Relaxed structures from a DFT study of interstitial H in amorphous In-Sn oxide (In:Sn = 5:1)

They can include metastable forms and reference structures, such as a clean host or a free molecule. Learned potentials proposed many of the starting structures, and made any amorphous part.

A periodic cell (HIn50O95Sn10, charge +1), relaxed in r2SCAN:
156
Lattice="12.693 0 0 0 12.693 0 0 0 12.693" pbc="T T T"
In 0.803 6.818 0.024
O 6.434 7.426 0.014
In 8.046 8.994 0.023
Sn 3.722 0.841 0.121
In 11.981 3.349 0.138
In 3.304 4.617 0.334
O 3.013 7.006 0.316
O 11.655 7.787 0.376
In 2.552 10.421 0.609
O 5.772 4.715 0.763
O 8.697 5.489 0.809
O 9.816 9.797 1.038
O 2.311 12.499 0.973
O 3.897 2.623 1.144
O 5.385 0.279 1.204
O 0.538 10.11 1.162
O 12.546 1.756 1.329
In 6.005 2.621 1.285
In 0.033 12.402 1.364
O 7.989 2.288 1.522
O 7.043 10.387 1.463
Sn 6.93 6.217 1.593
In 8.878 11.606 1.923
In 9.277 3.861 1.973
O 8.151 7.834 2.024
O 11.371 4.171 2.133
O 0.943 7.044 2.197
O 2.984 5.027 2.329
O 10.839 12.111 2.375
In 3.318 7.053 2.502
O 2.874 9.167 2.485
O 5.503 7.159 2.848
In 9.982 8.716 2.832
O 7.645 4.941 3.11
In 0.687 9.032 3.072
In 12.637 2.543 3.222
In 6.902 8.994 3.214
In 3.647 3.359 3.315
O 10.368 6.686 3.282
O 0.767 12.146 3.347
In 5.602 0.014 3.389
O 5.539 2.191 3.405
In 12.281 5.916 3.37
O 7.66 12.674 3.366
H 8.601 1.737 3.512
O 2.028 2.183 3.575
O 3.783 11.77 3.701
O 8.636 10.107 3.768
O 8.874 2.574 3.95
O 11.543 9.52 3.96
Sn 3.53 9.775 4.318
In 11.66 11.887 4.327
In 2.292 0.357 4.445
O 0.288 4.275 4.355
O 4.916 4.622 4.537
O 5.508 9.733 4.504
O 11.716 1.406 4.648
In 6.874 3.449 4.575
In 8.884 6.045 4.598
O 3.443 7.575 4.785
O 1.616 9.927 4.775
O 0.298 7.32 4.9
O 7.397 7.501 4.94
In 5.403 6.704 5.184
In 8.124 11.789 5.229
O 5.91 12.13 5.646
O 10.082 12.107 5.627
In 10.052 2.018 5.71
O 8.064 4.615 5.827
O 3.605 1.683 5.933
In 11.713 8.63 6.019
O 10.02 7.173 6.13
O 10.895 3.964 6.227
O 2.213 4.802 6.173
Sn 0.264 4.123 6.344
In 1.852 6.878 6.316
O 12.33 10.849 6.286
O 8.111 1.089 6.379
In 4.07 3.857 6.38
O 3.613 10.174 6.391
O 1.774 12.539 6.43
O 6.005 2.942 6.502
Sn 5.632 10.274 6.56
O 7.665 10.281 6.682
Sn 1.573 10.554 6.739
In 8.237 8.19 6.877
O 5.815 8.272 6.898
In 5.533 0.98 6.953
O 5.165 5.647 7.143
O 0.642 2.397 7.278
O 1.046 8.616 7.327
O 12.644 5.772 7.463
In 10.732 11.56 7.53
In 10.307 5.522 7.578
O 10.541 9.434 7.604
O 10.487 1.234 7.667
Sn 2.41 1.341 7.66
In 6.962 4.47 7.727
O 8.235 6.177 8.028
O 3.462 2.99 8.269
O 2.846 6.726 8.33
Sn 8.532 1.234 8.375
O 4.017 0.372 8.515
O 8.487 3.246 8.516
In 4.752 7.582 8.472
O 5.54 10.649 8.559
O 1.889 10.805 8.738
O 6.616 0.831 8.81
In 11.99 1.903 8.902
O 8.307 8.726 8.937
O 9 11.93 8.878
O 11.189 3.979 9.128
In 3.444 4.856 9.254
In 7.487 10.591 9.295
O 11.738 12.3 9.295
O 5.609 3.86 9.39
O 10.785 6.709 9.37
In 1.659 8.503 9.415
O 1.374 0.991 9.47
O 1.473 4.186 9.637
In 10.521 8.749 9.579
In 12.554 5.556 9.739
In 3.855 11.179 9.748
O 3.711 8.878 9.949
In 5.16 1.782 9.969
In 7.893 6.955 9.979
O 5.801 6.93 10.119
O 9.333 1.46 10.343
In 9.54 3.678 10.323
O 12.657 9.56 10.348
Sn 0.622 11.547 10.267
O 1.126 6.954 10.67
Sn 1.541 2.627 10.834
O 8.099 5.066 10.827
In 10.157 12.233 10.905
O 12.305 2.188 11.011
O 10.049 10.188 10.971
O 3.411 2.074 11.225
O 4.071 5.177 11.219
In 6.13 4.629 11.285
O 6.991 10.148 11.253
O 2.299 11.228 11.266
O 4.805 12.521 11.286
O 9.165 7.757 11.429
O 6.39 2.418 11.771
In 4.592 7.868 11.756
O 11.935 5.312 11.935
O 12.105 11.891 11.992
In 8.371 1.694 12.275
O 9.888 3.218 12.402
O 1.453 3.755 12.516
In 10.219 6.355 12.486
In 11.546 9.775 12.457
In 5.923 11.263 12.628
O 8.765 12.405 12.578
O 4.387 9.797 12.686

A periodic cell (HIn50O95Sn10, charge +1), relaxed in HSE06:
156
Lattice="12.693 0 0 0 12.693 0 0 0 12.693" pbc="T T T"
In 0.807 6.841 0.014
O 6.415 7.457 0.032
In 8.04 8.989 0.031
Sn 3.738 0.838 0.116
In 11.973 3.334 0.142
In 3.278 4.594 0.315
O 3 7.011 0.296
O 11.672 7.8 0.323
In 2.542 10.44 0.59
O 5.817 4.715 0.737
O 8.727 5.525 0.808
O 9.811 9.766 1.05
O 2.319 12.507 0.95
O 3.921 2.622 1.123
O 5.381 0.261 1.196
O 0.554 10.12 1.182
In 6.021 2.636 1.27
O 12.498 1.754 1.361
In 0.028 12.411 1.383
O 7.999 2.319 1.515
O 7.043 10.384 1.45
Sn 6.938 6.225 1.577
In 8.885 11.586 1.931
In 9.274 3.893 1.967
O 8.137 7.835 2.039
O 11.356 4.172 2.132
O 0.925 7.051 2.204
O 3.019 5.04 2.295
O 10.851 12.054 2.384
In 3.337 7.064 2.472
O 2.888 9.169 2.482
O 5.5 7.153 2.834
In 9.967 8.716 2.857
O 7.645 4.963 3.096
In 0.698 9.031 3.074
In 12.613 2.534 3.248
In 6.891 8.998 3.209
In 3.642 3.364 3.286
O 10.362 6.695 3.324
In 5.613 0.031 3.379
O 5.538 2.202 3.377
In 12.271 5.926 3.382
O 0.749 12.22 3.374
O 7.658 12.646 3.37
H 8.612 1.769 3.523
O 2.02 2.209 3.588
O 3.798 11.798 3.713
O 8.62 10.096 3.755
O 8.851 2.609 3.962
O 11.555 9.491 3.956
Sn 3.54 9.795 4.303
In 11.649 11.907 4.341
O 0.223 4.272 4.371
In 2.306 0.381 4.452
O 4.892 4.612 4.52
O 5.506 9.743 4.497
O 11.621 1.416 4.637
In 6.856 3.468 4.553
In 8.866 6.055 4.611
O 3.454 7.584 4.777
O 1.633 9.933 4.759
O 0.283 7.306 4.94
O 7.366 7.488 4.948
In 5.389 6.696 5.164
In 8.13 11.795 5.242
In 10.031 2.101 5.747
O 10.088 11.969 5.652
O 5.925 12.144 5.669
O 8.042 4.617 5.809
O 3.594 1.696 5.932
In 11.71 8.645 6.015
O 2.194 4.839 6.136
O 9.985 7.206 6.153
O 10.886 4.005 6.268
In 1.883 6.901 6.296
O 12.362 10.839 6.285
O 8.177 1.085 6.371
In 4.061 3.884 6.365
Sn 0.258 4.163 6.357
O 3.623 10.211 6.363
O 1.789 12.553 6.429
O 5.996 2.934 6.472
Sn 5.63 10.285 6.559
O 7.651 10.261 6.667
Sn 1.595 10.566 6.731
In 8.174 8.164 6.88
O 5.794 8.29 6.917
In 5.495 0.993 6.953
O 5.199 5.646 7.102
O 0.628 2.429 7.258
O 1.131 8.622 7.326
O 12.627 5.771 7.509
In 10.762 11.542 7.548
Sn 2.394 1.375 7.649
In 10.321 5.57 7.601
O 10.504 1.225 7.676
In 6.964 4.437 7.71
O 10.641 9.43 7.66
O 8.227 6.153 8.036
O 3.41 3.05 8.207
O 2.876 6.681 8.33
Sn 8.543 1.202 8.37
O 4.006 0.425 8.523
O 8.472 3.208 8.507
In 4.758 7.543 8.472
O 5.54 10.682 8.554
O 1.896 10.831 8.727
O 6.618 0.836 8.772
In 11.996 1.917 8.901
O 8.311 8.713 8.927
O 9 11.906 8.878
O 11.176 3.972 9.158
In 3.408 4.832 9.281
In 7.483 10.57 9.288
O 11.749 12.282 9.314
O 1.36 1.032 9.433
O 5.593 3.818 9.384
O 10.774 6.697 9.417
In 1.675 8.478 9.408
In 10.527 8.734 9.597
O 1.458 4.168 9.689
In 3.842 11.198 9.726
In 12.543 5.533 9.767
O 3.712 8.866 9.934
In 5.195 1.747 9.989
In 7.892 6.939 9.977
O 5.802 6.934 10.127
O 9.313 1.433 10.344
In 9.51 3.654 10.304
O 0.004 9.536 10.35
Sn 0.614 11.498 10.267
O 1.122 6.939 10.657
Sn 1.534 2.589 10.844
O 8.078 5.046 10.808
In 10.168 12.222 10.906
O 12.305 2.168 11.019
O 10.094 10.178 10.976
O 3.407 2.037 11.213
O 4.075 5.136 11.223
O 2.301 11.243 11.248
In 6.126 4.591 11.268
O 7.029 10.184 11.262
O 4.807 12.506 11.287
O 9.136 7.747 11.434
O 6.413 2.39 11.773
In 4.589 7.875 11.751
O 11.959 5.312 11.971
O 12.122 11.869 12.002
In 8.404 1.686 12.294
O 9.889 3.225 12.373
O 1.457 3.683 12.534
In 10.239 6.366 12.461
In 11.542 9.792 12.491
In 5.902 11.238 12.628
O 8.846 12.423 12.61
O 4.364 9.794 12.674

A periodic cell (HIn50O95Sn10, charge +1), relaxed in r2SCAN:
156
Lattice="12.693 0 0 0 12.693 0 0 0 12.693" pbc="T T T"
In 12.017 3.318 0.135
In 0.747 6.831 0.104
Sn 3.735 0.843 0.157
In 3.327 4.622 0.292
O 3.008 6.976 0.324
O 11.5 7.753 0.526
In 2.571 10.394 0.56
O 5.756 4.688 0.755
O 8.711 5.421 0.834
O 9.825 9.826 0.94
O 2.332 12.464 0.985
O 0.551 10.067 1.095
O 5.39 0.24 1.223
O 3.959 2.617 1.154
O 12.541 1.709 1.324
In 0.051 12.365 1.338
In 6.095 2.61 1.357
O 7.091 10.367 1.449
Sn 6.923 6.228 1.52
O 8.116 2.371 1.677
O 8.177 7.836 1.895
In 8.928 11.591 1.888
O 11.449 4.111 2.136
In 9.312 3.999 2.247
O 0.924 7.025 2.234
O 2.954 5.006 2.291
O 10.874 12.064 2.348
In 3.333 7.021 2.502
In 10.166 8.422 2.491
O 2.878 9.145 2.455
O 5.517 7.2 2.807
In 0.709 9.047 3.025
O 7.441 5.063 3.094
In 12.606 2.477 3.233
In 6.97 8.987 3.168
In 3.609 3.331 3.275
O 10.329 6.457 3.276
O 5.551 2.168 3.432
In 12.307 5.825 3.422
O 0.732 12.142 3.362
O 7.605 12.446 3.38
In 5.573 12.66 3.39
O 2.003 2.133 3.541
O 8.884 9.934 3.556
O 3.758 11.738 3.715
O 11.527 9.323 3.862
Sn 3.555 9.72 4.293
In 11.605 11.902 4.315
In 2.285 0.328 4.444
O 8.985 3.557 4.375
O 0.248 4.164 4.443
O 5.551 9.804 4.429
H 9.338 10.182 4.383
O 11.498 1.37 4.589
In 6.796 3.531 4.585
O 4.762 4.605 4.55
In 8.833 5.941 4.667
O 3.525 7.551 4.762
O 7.547 7.69 4.814
O 1.631 9.866 4.755
O 0.3 7.187 4.959
In 5.588 6.648 5.051
In 8.009 12.059 5.375
O 9.952 11.543 5.514
In 10.049 2.304 5.711
O 5.857 12.171 5.706
O 7.149 5.265 5.796
O 3.554 1.677 5.928
In 11.717 8.577 5.958
O 10.004 7.104 6.139
O 2.204 4.846 6.234
O 12.327 10.869 6.204
O 8.21 1.237 6.286
In 1.912 6.932 6.32
In 4.023 3.834 6.386
O 10.934 4.096 6.363
Sn 0.293 4.192 6.442
O 3.618 10.11 6.369
O 1.775 12.52 6.431
O 6.006 2.929 6.509
Sn 5.635 10.222 6.507
O 7.64 10.289 6.616
Sn 1.557 10.538 6.709
O 5.816 8.16 6.798
In 8.234 8.172 6.835
In 5.403 1.011 6.996
O 0.63 2.406 7.297
O 0.972 8.646 7.283
In 10.728 11.505 7.474
O 10.509 1.194 7.558
O 4.912 5.483 7.582
O 12.672 5.824 7.592
O 10.589 9.369 7.579
Sn 2.385 1.321 7.678
In 10.392 5.628 7.705
In 6.861 4.484 7.82
O 8.273 6.127 8.075
Sn 8.56 1.235 8.329
O 3.476 2.93 8.277
O 2.751 6.869 8.343
O 8.527 3.259 8.361
In 4.687 7.664 8.432
O 4 0.314 8.535
O 5.516 10.515 8.526
O 6.651 0.751 8.738
O 1.86 10.784 8.718
O 9 11.919 8.78
In 11.961 1.873 8.899
O 8.3 8.723 8.887
O 11.242 3.969 9.172
In 3.557 4.87 9.194
In 7.476 10.596 9.243
O 11.72 12.287 9.259
In 1.614 8.497 9.399
O 1.375 0.952 9.467
O 5.723 3.638 9.5
O 10.825 6.694 9.521
In 10.499 8.735 9.558
O 1.58 4.221 9.653
In 3.841 11.127 9.74
In 12.633 5.54 9.816
O 5.766 7.029 10.05
In 7.827 6.972 9.974
O 3.661 8.905 9.974
In 5.248 1.634 10.054
In 9.509 3.668 10.229
Sn 0.616 11.56 10.246
O 9.324 1.462 10.29
O 12.627 9.568 10.352
Sn 1.595 2.617 10.8
O 8.098 5.068 10.816
O 1.092 7.024 10.765
O 10.015 10.195 10.913
In 10.144 12.237 10.877
O 12.362 2.171 10.995
O 3.454 2.04 11.234
O 4.148 5.203 11.183
O 7.03 10.216 11.226
In 6.172 4.507 11.341
O 2.291 11.239 11.251
O 4.818 12.491 11.292
O 9.156 7.736 11.395
In 4.56 7.815 11.723
O 6.501 2.34 11.89
O 11.999 5.321 11.993
O 12.095 11.881 11.963
O 9.962 3.298 12.276
In 8.529 1.781 12.407
In 10.166 6.232 12.366
In 11.543 9.747 12.389
O 1.5 3.694 12.508
O 6.436 7.403 12.624
In 5.926 11.241 12.641
O 8.838 12.47 12.591
In 8.06 9.006 12.652
O 4.41 9.764 12.669

A periodic cell (HIn50O95Sn10, charge +1), relaxed in HSE06:
156
Lattice="12.693 0 0 0 12.693 0 0 0 12.693" pbc="T T T"
In 12.008 3.311 0.136
In 0.752 6.833 0.084
Sn 3.758 0.847 0.158
In 3.323 4.615 0.263
O 3.011 6.976 0.285
O 11.533 7.767 0.492
In 2.56 10.428 0.535
O 5.798 4.696 0.722
O 8.744 5.443 0.848
O 9.832 9.801 0.947
O 2.336 12.482 0.953
O 3.988 2.621 1.139
O 0.565 10.091 1.111
O 5.383 0.213 1.224
O 12.518 1.719 1.347
In 6.117 2.642 1.355
O 7.103 10.366 1.441
In 0.044 12.382 1.354
Sn 6.939 6.235 1.503
O 8.129 2.398 1.68
O 8.174 7.839 1.909
In 8.946 11.571 1.897
O 11.439 4.113 2.144
O 0.921 7.02 2.227
In 9.314 4.016 2.266
O 3.018 5.026 2.253
O 2.887 9.149 2.446
O 10.889 12.024 2.372
In 3.35 7.041 2.46
In 10.153 8.419 2.514
O 5.517 7.196 2.791
In 0.716 9.041 3.008
O 7.432 5.075 3.083
In 12.61 2.486 3.249
In 6.969 8.995 3.164
In 3.618 3.35 3.251
O 10.323 6.46 3.302
O 5.564 2.187 3.413
In 12.299 5.835 3.431
O 0.719 12.244 3.384
O 7.607 12.409 3.394
In 5.59 12.679 3.381
O 2.017 2.172 3.564
O 8.891 9.92 3.562
O 3.776 11.766 3.725
O 11.546 9.261 3.859
Sn 3.554 9.74 4.275
In 11.605 11.964 4.34
In 2.308 0.359 4.45
O 8.962 3.59 4.4
O 5.542 9.793 4.423
H 9.342 10.195 4.379
O 0.222 4.177 4.456
O 11.448 1.411 4.579
In 6.779 3.558 4.584
O 4.738 4.602 4.56
In 8.809 5.948 4.672
O 3.527 7.56 4.747
O 1.634 9.884 4.725
O 7.52 7.687 4.807
In 5.574 6.658 5.004
O 0.285 7.155 4.996
In 8.012 12.049 5.391
O 9.954 11.529 5.519
In 10.031 2.33 5.738
O 5.868 12.169 5.721
O 7.108 5.286 5.795
O 3.559 1.685 5.946
In 11.717 8.569 5.957
O 2.193 4.865 6.243
O 9.962 7.116 6.16
O 12.338 10.898 6.188
O 8.237 1.218 6.297
In 1.936 6.948 6.295
O 3.615 10.133 6.338
In 4.013 3.84 6.394
O 10.927 4.103 6.388
Sn 0.284 4.212 6.45
O 1.796 12.532 6.426
O 6 2.924 6.492
Sn 5.623 10.219 6.501
O 7.622 10.259 6.601
Sn 1.557 10.552 6.688
In 8.167 8.135 6.834
O 5.788 8.156 6.805
In 5.4 1.01 6.997
O 0.626 2.428 7.294
O 1.009 8.658 7.258
In 10.741 11.5 7.476
O 10.515 1.192 7.579
O 4.907 5.447 7.649
O 12.643 5.809 7.622
O 10.677 9.379 7.606
Sn 2.378 1.336 7.679
In 10.381 5.637 7.712
In 6.852 4.446 7.823
O 8.249 6.098 8.081
Sn 8.564 1.209 8.336
O 3.436 2.958 8.261
O 2.753 6.869 8.328
O 8.52 3.227 8.36
In 4.691 7.626 8.444
O 3.997 0.337 8.54
O 5.516 10.532 8.515
O 6.655 0.734 8.716
O 1.852 10.798 8.697
O 8.997 11.892 8.769
In 11.967 1.885 8.901
O 8.309 8.705 8.873
O 11.218 3.961 9.196
In 3.496 4.867 9.19
In 7.472 10.571 9.234
O 11.722 12.277 9.27
O 1.365 0.973 9.449
In 1.616 8.485 9.383
O 5.759 3.548 9.497
O 10.802 6.694 9.528
In 10.5 8.729 9.553
O 1.551 4.213 9.686
In 3.824 11.129 9.713
In 12.603 5.526 9.826
In 7.832 6.949 9.974
O 3.653 8.905 9.958
In 5.261 1.585 10.06
O 5.776 7.077 10.075
In 9.482 3.643 10.226
Sn 0.608 11.535 10.239
O 9.303 1.429 10.296
O 12.656 9.561 10.358
O 1.069 7.015 10.742
Sn 1.595 2.601 10.808
O 8.07 5.043 10.804
O 10.052 10.181 10.914
In 10.153 12.223 10.879
O 12.37 2.167 10.999
O 3.443 2.004 11.23
O 4.156 5.129 11.154
O 7.066 10.249 11.235
O 2.289 11.244 11.224
In 6.167 4.44 11.318
O 4.821 12.478 11.296
O 9.129 7.718 11.406
In 4.573 7.854 11.723
O 6.519 2.305 11.918
O 11.999 5.32 12.013
O 12.109 11.868 11.969
O 9.964 3.279 12.254
In 8.549 1.769 12.43
In 10.186 6.256 12.377
In 11.553 9.756 12.4
O 1.506 3.67 12.513
In 5.919 11.226 12.642
O 8.912 12.48 12.624
O 6.422 7.45 12.661
In 8.063 9.006 12.656
O 4.391 9.779 12.665

A periodic cell (HIn50O95Sn10, charge +1), relaxed in r2SCAN:
156
Lattice="12.693 0 0 0 12.693 0 0 0 12.693" pbc="T T T"
In 0.817 6.783 0.026
O 4.383 9.807 0.009
Sn 3.717 0.834 0.146
In 11.991 3.328 0.105
In 3.347 4.619 0.261
O 3.072 6.948 0.273
O 11.661 7.769 0.368
In 2.54 10.42 0.605
O 5.761 4.713 0.701
O 8.742 5.447 0.828
O 2.301 12.49 1.003
O 3.932 2.622 1.127
O 9.869 9.807 1.063
O 5.368 0.25 1.212
O 0.536 10.127 1.222
O 12.532 1.753 1.336
In 6.065 2.617 1.318
O 7.085 10.396 1.415
In 0.031 12.4 1.378
Sn 6.944 6.245 1.496
O 8.075 2.365 1.646
O 8.173 7.86 1.924
In 8.901 11.613 1.948
O 11.424 4.139 2.14
In 9.287 3.957 2.198
O 0.944 6.969 2.174
O 2.97 5.01 2.26
O 2.867 9.107 2.449
O 10.853 12.146 2.411
In 3.374 7.011 2.471
O 5.53 7.183 2.805
In 9.966 8.634 2.82
O 7.476 5.056 3.069
In 0.7 8.91 3.068
In 0.011 2.54 3.206
In 6.956 9.039 3.157
In 3.643 3.366 3.257
O 10.335 6.594 3.309
In 5.588 -0.001 3.391
O 5.527 2.203 3.403
In 12.27 5.852 3.364
O 0.653 12.394 3.432
O 7.613 12.622 3.356
O 2.048 2.188 3.611
O 8.705 10.145 3.711
O 3.77 11.736 3.666
O 11.549 9.425 3.953
O 8.97 3.441 4.336
Sn 3.533 9.728 4.272
In 11.626 11.648 4.302
O 0.273 4.239 4.418
O 5.515 9.734 4.442
In 2.342 0.339 4.45
In 6.8 3.527 4.553
O 4.769 4.635 4.561
In 8.836 5.95 4.645
O 3.503 7.552 4.747
O 1.608 9.982 4.692
O 11.692 1.552 4.825
O 7.569 7.694 4.817
O 0.336 7.283 4.86
In 5.609 6.663 5.047
In 8.129 11.793 5.207
H 12.309 1.55 5.586
O 5.893 12.091 5.645
O 10.097 12.059 5.6
In 9.887 2.247 5.798
O 7.182 5.244 5.778
O 3.616 1.626 5.927
O 10.019 7.097 6.147
In 11.731 8.538 6.051
O 8.112 1.073 6.345
O 10.894 4.066 6.334
O 2.204 4.833 6.281
In 1.943 6.928 6.258
O 3.6 10.104 6.348
O 12.317 10.811 6.262
In 4.044 3.804 6.379
Sn 0.264 4.205 6.42
O 1.742 12.527 6.419
O 6.021 2.912 6.475
Sn 5.632 10.198 6.494
O 7.652 10.269 6.68
Sn 1.567 10.539 6.699
O 5.812 8.136 6.795
In 5.543 0.951 6.943
In 8.258 8.171 6.855
O 0.594 2.351 7.157
O 0.987 8.629 7.248
O 12.63 5.85 7.529
In 10.733 11.527 7.506
O 10.497 1.232 7.623
O 4.915 5.456 7.6
O 10.532 9.383 7.6
Sn 2.419 1.31 7.655
In 10.347 5.589 7.694
In 6.872 4.452 7.809
O 8.252 6.119 8.082
O 3.445 2.944 8.264
O 8.55 3.216 8.313
O 2.763 6.896 8.292
Sn 8.538 1.177 8.361
O 4.025 0.3 8.5
In 4.718 7.645 8.454
O 5.484 10.46 8.511
O 1.861 10.777 8.713
O 6.653 0.616 8.773
In 11.99 1.895 8.895
O 8.272 8.706 8.925
O 9.039 11.879 8.856
In 3.41 4.913 9.108
O 11.211 3.97 9.165
In 7.446 10.602 9.218
O 11.724 12.289 9.287
O 1.362 0.992 9.414
O 5.819 3.504 9.434
In 1.619 8.494 9.38
O 10.809 6.715 9.473
O 1.464 4.176 9.553
In 10.465 8.747 9.603
In 3.832 11.121 9.732
In 12.575 5.552 9.791
In 5.218 1.584 10.013
In 7.818 6.948 10.008
O 3.666 8.901 9.979
O 5.742 6.977 10.099
In 9.481 3.648 10.235
O 9.28 1.446 10.317
O 12.633 9.552 10.339
Sn 0.605 11.533 10.259
O 1.164 6.951 10.685
Sn 1.592 2.637 10.784
O 8.049 5.026 10.794
In 10.14 12.219 10.901
O 12.366 2.155 11
O 10.023 10.172 11.018
O 4.083 5 11.079
O 3.416 1.985 11.209
O 7.02 10.208 11.212
In 6.12 4.443 11.261
O 2.279 11.237 11.263
O 4.797 12.469 11.275
O 9.156 7.724 11.412
In 4.604 7.904 11.739
O 6.456 2.299 11.882
O 11.982 5.307 11.96
O 12.105 11.874 11.995
O 9.936 3.259 12.29
In 8.487 1.745 12.391
O 1.485 3.745 12.472
In 10.229 6.317 12.453
In 11.567 9.764 12.472
O 6.463 7.474 12.643
In 5.928 11.258 12.622
O 8.849 12.445 12.621
In 8.12 9.057 12.66

A periodic cell (HIn50O95Sn10, charge +1), relaxed in HSE06:
156
Lattice="12.693 0 0 0 12.693 0 0 0 12.693" pbc="T T T"
In 0.812 6.799 0.012
Sn 3.733 0.839 0.149
In 11.984 3.318 0.105
In 3.339 4.61 0.241
O 3.056 6.953 0.253
O 11.67 7.777 0.312
In 2.525 10.438 0.579
O 5.8 4.709 0.686
O 8.767 5.472 0.84
O 2.302 12.499 0.97
O 3.961 2.625 1.116
O 9.852 9.77 1.065
O 5.354 0.222 1.213
O 0.549 10.13 1.23
In 6.088 2.637 1.32
O 12.488 1.755 1.362
O 7.08 10.39 1.406
In 0.026 12.411 1.391
Sn 6.95 6.247 1.491
O 8.093 2.396 1.648
O 8.155 7.858 1.941
In 8.905 11.589 1.947
O 11.409 4.144 2.147
In 9.284 3.985 2.219
O 3.022 5.028 2.232
O 0.919 6.977 2.171
In 3.389 7.029 2.439
O 10.865 12.08 2.41
O 2.878 9.112 2.45
O 5.524 7.177 2.8
In 9.951 8.63 2.841
O 7.465 5.069 3.065
In 0.712 8.912 3.066
In 12.691 2.55 3.22
In 3.643 3.376 3.24
In 6.952 9.048 3.158
O 10.326 6.603 3.346
In 5.593 0.015 3.389
O 5.537 2.218 3.388
In 12.256 5.863 3.372
O 7.607 12.587 3.356
O 0.634 12.43 3.451
O 2.047 2.207 3.601
O 8.699 10.134 3.698
O 3.776 11.768 3.691
O 11.561 9.403 3.948
Sn 3.539 9.748 4.263
In 11.627 11.621 4.302
O 8.952 3.503 4.369
O 0.239 4.249 4.425
O 5.512 9.746 4.435
In 2.334 0.362 4.452
In 6.78 3.553 4.555
O 4.746 4.629 4.567
In 8.816 5.951 4.661
O 3.513 7.564 4.741
O 1.622 9.981 4.682
O 11.638 1.589 4.822
O 7.549 7.69 4.814
O 0.329 7.275 4.884
In 5.599 6.674 5.012
In 8.137 11.804 5.216
H 12.257 1.56 5.573
O 10.106 11.967 5.612
O 5.909 12.105 5.663
In 9.877 2.312 5.836
O 7.14 5.265 5.779
O 3.604 1.645 5.933
In 11.745 8.545 6.058
In 1.967 6.944 6.237
O 9.992 7.121 6.168
O 8.169 1.076 6.332
O 2.19 4.859 6.257
O 3.609 10.131 6.328
O 12.344 10.81 6.255
In 4.034 3.823 6.385
O 10.892 4.098 6.359
Sn 0.26 4.229 6.423
O 1.761 12.537 6.417
O 6.014 2.906 6.462
Sn 5.633 10.209 6.492
O 7.644 10.246 6.651
Sn 1.583 10.55 6.691
O 5.79 8.144 6.796
In 8.209 8.15 6.845
In 5.51 0.959 6.947
O 0.589 2.383 7.149
O 1.034 8.634 7.234
In 10.758 11.515 7.516
O 10.511 1.228 7.636
Sn 2.408 1.334 7.649
O 12.614 5.838 7.562
O 10.621 9.387 7.641
O 4.919 5.429 7.652
In 10.352 5.618 7.707
In 6.864 4.421 7.812
O 8.243 6.088 8.081
O 3.414 2.977 8.237
O 8.543 3.186 8.299
O 2.774 6.879 8.284
Sn 8.546 1.151 8.351
O 4.014 0.33 8.505
In 4.722 7.612 8.451
O 5.499 10.499 8.503
O 6.654 0.634 8.738
O 1.86 10.792 8.698
O 9.033 11.859 8.845
In 11.999 1.904 8.896
O 8.289 8.688 8.903
In 3.394 4.906 9.127
O 11.201 3.96 9.183
In 7.454 10.569 9.223
O 11.734 12.273 9.3
O 1.354 1.035 9.388
O 5.831 3.455 9.449
In 1.63 8.469 9.363
O 10.796 6.703 9.504
O 1.469 4.177 9.601
In 10.484 8.735 9.608
In 3.818 11.125 9.708
In 12.564 5.531 9.807
In 5.237 1.547 10.026
In 7.828 6.929 9.993
O 3.662 8.901 9.954
O 5.762 7.037 10.104
In 9.462 3.62 10.214
O 9.261 1.419 10.312
O 12.659 9.523 10.326
Sn 0.59 11.479 10.258
O 1.15 6.941 10.672
Sn 1.593 2.617 10.791
O 8.037 5.005 10.773
In 10.143 12.209 10.898
O 12.374 2.151 11.005
O 10.062 10.164 11.006
O 4.111 4.993 11.08
O 3.414 1.962 11.209
O 7.054 10.236 11.226
O 2.273 11.234 11.239
In 6.132 4.396 11.263
O 4.794 12.457 11.278
O 9.122 7.712 11.42
In 4.599 7.907 11.729
O 6.481 2.274 11.906
O 11.991 5.303 11.985
O 12.116 11.848 12.001
O 9.941 3.253 12.255
In 8.516 1.741 12.411
In 10.237 6.323 12.434
O 1.497 3.703 12.484
In 11.552 9.776 12.498
In 5.904 11.232 12.622
O 8.921 12.463 12.646
O 6.433 7.491 12.676
In 8.096 9.035 12.674
O 4.356 9.802 12.686
